DFT results

According to DFT-HSE06, a Si dangling bond (backed by two Si and one Ge, a model of the Pb1 centre) with added SH near the interface of SiO2 layer on Si0.75Ge0.25(001) strained to match silicon in-plane (1.0 Å into the Si0.75Ge0.25 from interface 1) (remark: one site in one model; shallow levels aren't counted; a lower structure may be missing; the passivant also bonds to other atoms; its depth differs with its charge) has a charge state with the lowest formation energy at every Fermi level in the Si0.75Ge0.25 gap of 0.00 e.